{"formula": "TiNiSi4", "sg": "R-3m", "case": "-0.5% uniaxial strain along [11-20]", "xc": "DFT (PBEsol)", "lattice constant c [Å]": 22.65, "density [g/cm³]": 4.202, "mean distance to the nearest neighbour [Å]": 2.352, "shortest distance from Ti to its first shell of neighbours [Å]": 2.575, "longest distance from Ti to its first shell of neighbours [Å]": 2.739, "mean transverse strain [%]": 0.157}
{"formula": "magnesium metasilicate", "sg": "Ibam", "experiment": "MgSiO3 (enstatite, Pbca): band gap 8.8 eV (300 K, normal-incidence specular reflectance)", "xc": "HSE06@PBE", "calculated band gap [eV]": 6.04}